Relaxed structures from a DFT study of Al on Ta's site at the 1/2⟨111⟩ screw dislocation in Ta (Im-3m)

They can include metastable forms and reference structures, such as a clean host or a free molecule. Learned potentials proposed many of the starting structures, and made any amorphous part.

The defect in the dipole's cell (AlTa404), relaxed in PBEsol with the first 222 atoms held:
405
Lattice="20.1175 -20.9409 1.3583 20.1175 20.9409 -1.3583 0 0 8.5265" pbc="T T T"
Ta 20.804 17.443 -1.094
Ta 27.516 10.471 -0.531
Ta 15.443 8.143 -0.408
Ta 23.479 8.151 -0.363
Ta 15.443 12.799 -0.393
Ta 23.48 12.792 -0.355
Ta 19.458 5.823 -0.274
Ta 19.456 10.471 -0.34
Ta 23.482 3.508 -0.218
Ta 19.46 15.12 -0.248
Ta 19.476 1.164 -0.065
Ta 19.476 19.778 -0.01
Ta 10.098 3.543 0.249
Ta 4.705 -1.177 0.336
Ta 30.21 1.193 0.26
Ta 30.211 5.833 0.265
Ta 36.921 -1.159 0.41
Ta 11.452 -3.509 0.509
Ta 14.115 5.815 0.529
Ta 26.17 8.152 0.489
Ta 14.104 10.471 0.475
Ta 26.17 12.791 0.496
Ta 26.166 3.521 0.641
Ta 18.118 8.146 0.607
Ta 22.138 10.472 0.596
Ta 18.118 12.797 0.62
Ta 8.746 1.156 0.714
Ta 32.955 1.214 0.72
Ta 22.137 5.828 0.661
Ta 22.138 15.115 0.682
Ta 31.557 -5.825 0.795
Ta 18.129 3.491 0.756
Ta 18.13 17.451 0.797
Ta 7.401 -5.836 0.891
Ta 14.124 1.143 0.868
Ta 22.152 1.173 0.875
Ta 3.366 -3.504 1.169
Ta 35.57 -3.484 1.158
Ta 7.351 -1.213 1.179
Ta 31.56 -1.156 1.185
Ta 28.863 8.154 1.301
Ta 28.854 3.51 1.389
Ta 12.771 8.145 1.365
Ta 12.771 12.797 1.38
Ta 12.771 3.489 1.484
Ta 24.823 5.833 1.543
Ta 16.779 10.472 1.513
Ta 24.824 10.471 1.48
Ta 10.095 -5.832 1.634
Ta 30.208 -3.543 1.65
Ta 10.096 -1.192 1.639
Ta 16.785 5.818 1.579
Ta 20.797 8.15 1.568
Ta 20.796 12.794 1.581
Ta 16.786 15.125 1.607
Ta 24.825 15.109 1.56
Ta 20.803 3.499 1.711
Ta 20.804 17.443 1.748
Ta 16.803 1.158 1.829
Ta 24.821 1.179 1.782
Ta 34.231 -5.815 1.916
Ta 6.049 -3.521 2.023
Ta 31.567 3.509 1.977
Ta 12.84 -1.213 2.105
Ta 28.862 -1.151 2.151
Ta 11.442 5.825 2.249
Ta 2.035 -1.172 2.281
Ta 34.24 -1.143 2.297
Ta 27.516 10.471 2.311
Ta 27.517 5.838 2.362
Ta 15.443 8.143 2.435
Ta 15.443 12.799 2.449
Ta 23.479 8.151 2.48
Ta 19.456 10.471 2.502
Ta 23.48 12.792 2.488
Ta 11.444 1.152 2.59
Ta 27.466 1.213 2.636
Ta 15.453 3.483 2.594
Ta 23.482 3.508 2.624
Ta 19.458 5.823 2.568
Ta 19.46 15.12 2.594
Ta 8.746 -8.153 2.663
Ta 8.739 -3.509 2.764
Ta 19.476 1.164 2.777
Ta 19.476 19.778 2.833
Ta 32.885 -3.49 2.888
Ta 30.21 1.193 3.102
Ta 10.098 3.543 3.091
Ta 30.211 5.833 3.107
Ta 4.705 -1.177 3.178
Ta 36.921 -1.159 3.252
Ta 26.17 8.152 3.331
Ta 14.104 10.471 3.317
Ta 26.17 12.791 3.339
Ta 11.452 -3.509 3.352
Ta 14.115 5.815 3.371
Ta 18.118 8.146 3.449
Ta 22.138 10.472 3.438
Ta 26.166 3.521 3.483
Ta 22.137 5.828 3.503
Ta 18.118 12.796 3.462
Ta 22.138 15.115 3.524
Ta 31.557 -5.825 3.637
Ta 8.746 1.156 3.556
Ta 32.955 1.214 3.562
Ta 18.129 3.491 3.598
Ta 18.13 17.451 3.639
Ta 7.401 -5.836 3.733
Ta 14.124 1.143 3.71
Ta 22.152 1.173 3.717
Ta 3.366 -3.504 4.011
Ta 35.569 -3.484 4
Ta 7.351 -1.213 4.021
Ta 31.56 -1.156 4.027
Ta 28.863 8.154 4.143
Ta 28.854 3.51 4.232
Ta 12.771 8.145 4.207
Ta 12.771 12.797 4.222
Ta 12.771 3.489 4.326
Ta 24.824 10.471 4.322
Ta 16.785 5.818 4.422
Ta 24.823 5.833 4.386
Ta 20.797 8.15 4.41
Ta 16.779 10.472 4.355
Ta 20.796 12.794 4.423
Ta 16.786 15.125 4.449
Ta 24.825 15.109 4.402
Ta 10.095 -5.832 4.476
Ta 30.208 -3.543 4.492
Ta 10.096 -1.192 4.481
Ta 24.821 1.179 4.624
Ta 20.803 3.499 4.553
Ta 20.804 17.443 4.59
Ta 16.803 1.158 4.671
Ta 34.231 -5.815 4.759
Ta 31.567 3.509 4.819
Ta 6.049 -3.521 4.865
Ta 12.84 -1.213 4.947
Ta 28.862 -1.152 4.993
Ta 2.035 -1.172 5.123
Ta 34.24 -1.143 5.139
Ta 11.441 5.825 5.091
Ta 27.517 5.837 5.204
Ta 27.516 10.471 5.153
Ta 15.443 8.143 5.277
Ta 23.479 8.151 5.322
Ta 19.456 10.471 5.344
Ta 15.443 12.799 5.292
Ta 23.48 12.792 5.33
Ta 11.444 1.152 5.432
Ta 15.453 3.483 5.436
Ta 19.458 5.823 5.41
Ta 19.46 15.12 5.436
Ta 8.746 -8.153 5.505
Ta 27.466 1.213 5.478
Ta 23.482 3.508 5.466
Ta 8.739 -3.509 5.606
Ta 19.476 1.164 5.619
Ta 32.885 -3.489 5.73
Ta 19.476 19.778 5.675
Ta 30.21 1.193 5.944
Ta 10.098 3.543 5.934
Ta 30.211 5.833 5.949
Ta 4.705 -1.177 6.02
Ta 36.921 -1.159 6.094
Ta 11.452 -3.509 6.194
Ta 14.115 5.815 6.213
Ta 26.17 8.152 6.173
Ta 14.104 10.471 6.159
Ta 26.17 12.791 6.181
Ta 26.166 3.521 6.325
Ta 22.137 5.828 6.345
Ta 18.118 8.146 6.291
Ta 22.138 10.472 6.28
Ta 18.118 12.796 6.304
Ta 8.746 1.156 6.398
Ta 32.955 1.214 6.405
Ta 18.129 3.491 6.441
Ta 22.138 15.115 6.365
Ta 31.557 -5.825 6.479
Ta 18.13 17.451 6.481
Ta 7.401 -5.836 6.575
Ta 14.124 1.143 6.553
Ta 22.152 1.173 6.559
Ta 35.569 -3.484 6.842
Ta 3.366 -3.504 6.854
Ta 7.351 -1.213 6.863
Ta 31.56 -1.156 6.869
Ta 12.771 8.145 7.049
Ta 28.863 8.154 6.985
Ta 28.854 3.51 7.073
Ta 12.771 12.797 7.063
Ta 12.771 3.489 7.168
Ta 24.823 5.833 7.227
Ta 16.779 10.472 7.197
Ta 24.824 10.471 7.163
Ta 24.825 15.109 7.244
Ta 10.095 -5.832 7.318
Ta 30.208 -3.543 7.334
Ta 10.096 -1.192 7.323
Ta 16.785 5.818 7.263
Ta 20.797 8.15 7.252
Ta 20.796 12.794 7.264
Ta 16.786 15.125 7.291
Ta 20.803 3.499 7.395
Ta 16.803 1.158 7.513
Ta 24.821 1.179 7.466
Ta 34.231 -5.815 7.6
Ta 6.049 -3.521 7.707
Ta 31.567 3.509 7.661
Ta 12.839 -1.213 7.789
Ta 28.862 -1.152 7.835
Ta 11.442 5.825 7.933
Ta 2.035 -1.172 7.965
Ta 34.24 -1.143 7.981
Ta 27.517 5.838 8.046
Ta 8.746 -8.153 8.347
Ta 11.444 1.152 8.274
Ta 27.466 1.213 8.32
Ta 15.453 3.483 8.277
Ta 8.739 -3.509 8.448
Ta 32.885 -3.489 8.572
Ta 11.431 10.471 -0.601
Ta 34.258 3.522 -0.124
Ta 6.073 5.821 -0.015
Ta 15.485 -1.178 0.117
Ta 10.094 8.146 0.264
Ta 27.535 -3.489 0.415
Ta 27.527 -8.145 0.535
Ta 11.443 -8.153 0.598
Ta 4.735 3.488 0.742
Ta 18.155 -1.172 1.025
Ta 26.182 -1.142 1.03
Ta 32.906 5.838 1.007
Ta 22.173 -3.496 1.144
Ta 8.748 5.826 1.104
Ta 18.164 -15.119 1.211
Ta 18.165 -5.823 1.233
Ta 22.18 -12.789 1.268
Ta 18.174 -10.471 1.294
Ta 22.182 -8.152 1.283
Ta 14.141 -3.521 1.258
Ta 14.14 -12.791 1.402
Ta 26.206 -10.47 1.422
Ta 14.14 -8.15 1.41
Ta 26.19 -5.82 1.372
Ta 3.385 1.159 1.489
Ta 10.093 -10.47 1.629
Ta 30.211 -8.146 1.637
Ta 35.602 1.18 1.563
Ta 20.83 -19.774 1.908
Ta 7.421 3.49 1.854
Ta 20.829 -1.166 1.964
Ta 16.823 -17.435 2.087
Ta 20.846 -15.108 2.148
Ta 16.824 -3.508 2.118
Ta 24.852 -3.485 2.148
Ta 31.559 8.155 2.078
Ta 20.847 -10.471 2.234
Ta 20.848 -5.833 2.177
Ta 11.429 10.471 2.241
Ta 16.834 -12.783 2.256
Ta 24.85 -12.79 2.298
Ta 16.836 -8.159 2.267
Ta 24.85 -8.15 2.314
Ta 12.793 -10.47 2.428
Ta 12.79 -5.838 2.378
Ta 6.065 1.144 2.443
Ta 28.874 -10.471 2.501
Ta 28.863 -5.825 2.492
Ta 38.272 1.173 2.459
Ta 34.257 3.523 2.718
Ta 6.076 5.817 2.827
Ta 23.502 -1.157 2.912
Ta 19.502 -17.438 2.992
Ta 19.503 -3.503 3.03
Ta 15.486 -1.181 2.96
Ta 23.524 -15.132 3.129
Ta 10.095 8.146 3.106
Ta 15.484 -15.106 3.179
Ta 19.511 -12.787 3.164
Ta 23.507 -10.47 3.242
Ta 19.512 -8.157 3.179
Ta 15.485 -5.835 3.197
Ta 23.526 -5.809 3.157
Ta 15.473 -10.47 3.26
Ta 27.535 -3.488 3.258
Ta 27.532 -12.795 3.364
Ta 11.442 -8.154 3.441
Ta 27.531 -8.147 3.378
Ta 4.735 3.489 3.587
Ta 32.906 5.837 3.85
Ta 22.173 -17.448 3.945
Ta 18.155 -1.173 3.866
Ta 26.181 -1.143 3.872
Ta 8.749 5.826 3.947
Ta 22.174 -3.492 3.987
Ta 18.173 -15.103 4.061
Ta 22.195 -12.815 4.108
Ta 18.155 -10.471 4.137
Ta 22.196 -8.125 4.122
Ta 18.175 -5.839 4.083
Ta 14.142 -3.521 4.1
Ta 14.138 -12.79 4.245
Ta 26.192 -5.817 4.213
Ta 26.187 -10.471 4.271
Ta 14.138 -8.15 4.253
Ta 3.385 1.16 4.331
Ta 35.601 1.178 4.405
Ta 10.094 -10.47 4.47
Ta 30.212 -8.145 4.479
Ta 20.83 -19.776 4.75
Ta 7.421 3.491 4.696
Ta 20.83 -1.165 4.806
Ta 16.825 -17.433 4.925
Ta 31.561 8.153 4.92
Ta 20.845 -15.117 4.986
Ta 20.846 -5.825 5.015
Ta 16.826 -3.51 4.956
Ta 24.852 -3.486 4.994
Ta 16.828 -12.788 5.095
Ta 24.861 -12.798 5.136
Al 20.868 -10.471 5.079
Ta 16.829 -8.153 5.104
Ta 11.43 10.471 5.084
Ta 24.861 -8.144 5.151
Ta 12.789 -5.837 5.221
Ta 12.793 -10.47 5.275
Ta 28.871 -10.471 5.339
Ta 28.864 -5.826 5.336
Ta 6.065 1.144 5.286
Ta 38.271 1.172 5.301
Ta 34.257 3.521 5.56
Ta 6.072 5.818 5.668
Ta 19.503 -17.441 5.834
Ta 15.485 -1.179 5.802
Ta 23.502 -1.158 5.754
Ta 19.504 -3.5 5.871
Ta 10.095 8.145 5.947
Ta 15.482 -15.105 6.02
Ta 23.513 -15.113 5.973
Ta 19.499 -12.807 6.009
Ta 19.501 -8.137 6.023
Ta 15.483 -5.836 6.038
Ta 23.514 -5.829 6.002
Ta 15.495 -10.47 6.1
Ta 23.549 -10.471 6.088
Ta 27.535 -3.49 6.1
Ta 27.533 -12.798 6.204
Ta 27.533 -8.144 6.219
Ta 11.443 -8.153 6.282
Ta 4.737 3.486 6.425
Ta 18.154 -1.172 6.708
Ta 26.181 -1.144 6.715
Ta 32.907 5.837 6.692
Ta 22.175 -17.447 6.785
Ta 22.176 -3.493 6.827
Ta 8.747 5.827 6.79
Ta 18.164 -15.122 6.903
Ta 18.165 -5.82 6.925
Ta 14.141 -3.519 6.942
Ta 22.18 -12.785 6.953
Ta 18.176 -10.471 6.98
Ta 22.183 -8.154 6.968
Ta 14.139 -12.788 7.086
Ta 26.212 -10.47 7.116
Ta 14.139 -8.153 7.094
Ta 26.189 -5.817 7.055
Ta 3.385 1.16 7.172
Ta 35.601 1.177 7.246
Ta 10.096 -10.47 7.312
Ta 30.212 -8.145 7.32
Ta 7.421 3.491 7.538
Ta 20.83 -19.775 7.593
Ta 20.829 -1.165 7.649
Ta 16.824 -17.433 7.772
Ta 20.845 -15.105 7.824
Ta 16.825 -3.51 7.802
Ta 24.853 -3.483 7.832
Ta 31.56 8.153 7.762
Ta 16.836 -12.786 7.932
Ta 20.848 -10.469 7.927
Ta 16.837 -8.156 7.941
Ta 20.846 -5.836 7.853
Ta 24.852 -12.792 7.973
Ta 24.852 -8.149 7.989
Ta 12.79 -10.47 8.114
Ta 12.79 -5.838 8.063
Ta 6.066 1.143 8.128
Ta 38.272 1.172 8.144
Ta 28.872 -10.471 8.184
Ta 28.863 -5.826 8.178
Ta 23.502 -1.158 8.596
Ta 19.505 -17.438 8.676
Ta 19.506 -3.503 8.713
Ta 23.522 -15.128 8.823
Ta 15.484 -15.103 8.863
Ta 19.512 -12.784 8.85
Ta 23.516 -10.47 8.927
Ta 19.511 -8.157 8.865
Ta 15.485 -5.839 8.881
Ta 23.523 -5.813 8.851
Ta 27.527 -12.796 9.047
Ta 15.474 -10.471 8.951
Ta 22.173 -17.443 9.628
